First-principles data

According to LAK on r²SCAN geometries, an O atom (bonded to 3 Ga; 3.59 Å from the defect) at interstitial H (charge +1; as a hydroxyl; nearest metals Ga at 2.3 Å, Ga at 2.5 Å, In at 2.5 Å, Ga at 2.6 Å and Ga at 3.0 Å) in amorphous In-Ga oxide (In:Ga = 1:5) (remark: such values missed their lab check; a learned potential made the glass) has a NQCC C_Q for ¹⁷O of 4.83 MHz.

At the r²SCAN level, an O atom (bonded to 3 In at 2.10 to 2.23 Å) in amorphous In-Ga-Zn oxide (In:Ga:Zn = 3:2:1) (defect-free, quenched sample 6) (remark: such values missed their lab check; a learned potential made the glass) shows a NQCC C_Q for ¹⁷O of 5.63 MHz and a quadrupolar asymmetry parameter ηQ of 0.48.

According to HSE06 on r²SCAN geometries, an O atom (bonded to 3 In and 1 Zn; 2.53 Å from the defect) at an O vacancy (charge 0; the missing O was bonded to 3 In and 1 Zn; nearest metals Zn at 1.7 Å, In at 2.0 Å, In at 2.2 Å, In at 2.8 Å and Zn at 3.0 Å) in amorphous In-Ga-Zn oxide (In:Ga:Zn = 5:1:3) (remark: such values missed their lab check; a learned potential made the glass; it may ionize in a larger cell) has a NQCC C_Q for ¹⁷O of -2.95 MHz.

According to LAK on r²SCAN geometries, an O atom (bonded to 3 In and 1 Ga; 2.59 Å from the defect) at interstitial H (charge +1; as a hydroxyl; nearest metals In at 2.5 Å, In at 2.5 Å, In at 2.6 Å, In at 2.9 Å and Ga at 3.0 Å) in amorphous In-Ga mixed oxide with a molar In-to-Ga ratio of 2:1 (remark: such values missed their lab check; a learned potential made the glass) has a NQCC C_Q for ¹⁷O of 3.07 MHz.

At the HSE06 on r²SCAN geometries level, an O atom (bonded to 2 In and 1 Ga; 3.92 Å from the defect) at interstitial H (charge -1; as a hydroxyl; nearest metals Ga at 2.4 Å, Zn at 2.6 Å, In at 2.8 Å, Ga at 3.0 Å and Ga at 3.1 Å) in In-Ga-Zn oxide (amorphous, 2:3:1 metal atomic ratio) (remark: such values missed their lab check; a learned potential made the glass; metals trap two of the electrons, and in HSE06 such forms are almost never as stable as charge +1; includes a lasting rearrangement of the glass) shows a NQCC C_Q for ¹⁷O of 6.23 MHz.

According to HSE06 on r²SCAN geometries, an O atom (bonded to 2 Ga and 1 Zn; 3.87 Å from the defect) at interstitial H (charge +1; as a hydroxyl; nearest metals Ga at 2.3 Å, Zn at 2.6 Å, Zn at 2.6 Å, Ga at 3.1 Å and Zn at 3.1 Å) in amorphous Ga-Zn mixed oxide with a molar Ga-to-Zn ratio of 2:1 (remark: such values missed their lab check; a learned potential made the glass) has a NQCC C_Q for ¹⁷O of 5.38 MHz.

According to LAK on r²SCAN geometries, an O atom (bonded to 3 Ga; 2.82 Å from the defect) at an O vacancy holding one H (charge +1; as H on metal; the missing O was bonded to 1 In and 2 Ga; nearest metals Ga at 2.0 Å, In at 2.1 Å, Ga at 2.2 Å, Ga at 3.1 Å and In at 3.6 Å) in amorphous In-Ga-Zn oxide (In:Ga:Zn = 1:4:1) (remark: such values missed their lab check; a learned potential made the glass) has a NQCC C_Q for ¹⁷O of 4.32 MHz.

At the LAK on r²SCAN geometries level, an O atom (bonded to 4 Zn; 3.35 Å from the defect) at an O vacancy (charge +2; the missing O was bonded to 1 Ga and 2 Zn; nearest metals Ga at 1.8 Å, Zn at 2.1 Å, Zn at 2.5 Å, Zn at 3.2 Å and Zn at 3.6 Å) in amorphous Ga-Zn mixed oxide with a molar Ga-to-Zn ratio of 1:5 (remark: such values missed their lab check; a learned potential made the glass) shows a NQCC C_Q for ¹⁷O of 2.49 MHz.

According to r²SCAN, an O atom (bonded to 1 In and 2 Zn; 1.98 Å from the defect) at interstitial H (charge -1; as a hydroxyl; nearest metals Zn at 2.5 Å, In at 2.6 Å, In at 2.8 Å, Zn at 2.8 Å and In at 3.5 Å) in amorphous In-Zn mixed oxide with a molar In-to-Zn ratio of 1:1 (remark: such values missed their lab check; a learned potential made the glass; it may ionize in a larger cell; metals trap two of the electrons, and in HSE06 such forms are almost never as stable as charge +1; includes a lasting rearrangement of the glass) has a NQCC C_Q for ¹⁷O of 3.36 MHz and a quadrupolar asymmetry parameter ηQ of 0.59.

At the r²SCAN level, an O atom (bonded to 1 Ga and 3 Zn; 3.78 Å from the defect) at an O vacancy holding two H (charge +2; as one H on metal and a hydroxyl; the missing O was bonded to 2 Ga and 1 Zn; nearest metals Ga at 1.9 Å, Ga at 1.9 Å, Ga at 2.9 Å, Zn at 3.0 Å and Zn at 3.3 Å) in amorphous Ga-Zn mixed oxide with a molar Ga-to-Zn ratio of 1:2 (remark: such values missed their lab check; a learned potential made the glass) shows a NQCC C_Q for ¹⁷O of 2.83 MHz and a quadrupolar asymmetry parameter ηQ of 0.69.

At the r²SCAN level, an O atom (bonded to 3 Ga at 1.86 to 2.07 Å) in amorphous In-Ga oxide (In:Ga = 1:2) (defect-free, quenched sample 4) (remark: such values missed their lab check; a learned potential made the glass; the sign means little, as η is near 1) shows a NQCC C_Q for ¹⁷O of 5.47 MHz and a quadrupolar asymmetry parameter ηQ of 0.99.

According to r²SCAN, an O atom (bonded to 2 Ga and 1 Zn; 2.77 Å from the defect) at an O vacancy with one H 2.4 Å away (charge -1; as H on metal; the missing O was bonded to 3 Ga; the metals nearest to the vacant site are Ga at 1.5 Å, Ga at 1.7 Å, Ga at 2.1 Å, Ga at 3.1 Å and Zn at 3.4 Å) in amorphous Ga-Zn mixed oxide with a molar Ga-to-Zn ratio of 5:1 (remark: such values missed their lab check; a learned potential made the glass; metals trap two of the electrons) has a NQCC C_Q for ¹⁷O of 5.46 MHz and a quadrupolar asymmetry parameter ηQ of 0.45.

At the r²SCAN level, an O atom (bonded to 3 In; 3.28 Å from the defect) at an O vacancy (charge +2; the missing O was bonded to 3 In and 1 Zn; nearest metals In at 2.2 Å, In at 2.3 Å, Zn at 2.7 Å, In at 2.7 Å and In at 3.4 Å) in amorphous In-Zn mixed oxide with a molar In-to-Zn ratio of 5:1 (remark: such values missed their lab check; a learned potential made the glass) shows a NQCC C_Q for ¹⁷O of 4.76 MHz and a quadrupolar asymmetry parameter ηQ of 0.52.

According to r²SCAN, an O atom (bonded to 1 In and 3 Zn; 3.50 Å from the defect) at an O vacancy holding one H (charge -1; as H on metal; the missing O was bonded to 1 In, 1 Ga and 1 Zn; nearest metals Zn at 1.7 Å, Ga at 1.7 Å, In at 2.3 Å, In at 2.8 Å and Zn at 3.2 Å) in In-Ga-Zn oxide (amorphous, 2:1:3 metal atomic ratio) (remark: such values missed their lab check; a learned potential made the glass; it may ionize in a larger cell; metals trap two of the electrons, and in HSE06 such forms are almost never as stable as charge +1) has a NQCC C_Q for ¹⁷O of -2.40 MHz and a quadrupolar asymmetry parameter ηQ of 0.25.

According to r²SCAN, an O atom (bonded to 3 Ga; 3.33 Å from the defect) at interstitial H (charge -1; as a hydroxyl; nearest metals Ga at 2.4 Å, Ga at 2.6 Å, Ga at 3.0 Å, Ga at 3.4 Å and Ga at 3.4 Å) in amorphous Ga2O3 (remark: such values missed their lab check; a learned potential made the glass; metals trap two of the electrons; includes a lasting rearrangement of the glass) has a NQCC C_Q for ¹⁷O of 4.07 MHz and a quadrupolar asymmetry parameter ηQ of 0.64.

At the r²SCAN level, an O atom (bonded to 1 In and 3 Zn; 3.88 Å from the defect) at interstitial H (charge -1; as a hydroxyl; nearest metals Zn at 2.4 Å, Zn at 2.4 Å, Zn at 2.7 Å, Zn at 2.8 Å and Zn at 2.9 Å) in amorphous In-Zn mixed oxide with a molar In-to-Zn ratio of 1:3 (remark: such values missed their lab check; a learned potential made the glass; it may ionize in a larger cell; metals trap two of the electrons, and in HSE06 such forms are almost never as stable as charge +1; includes a lasting rearrangement of the glass) shows a NQCC C_Q for ¹⁷O of 1.43 MHz and a quadrupolar asymmetry parameter ηQ of 0.73.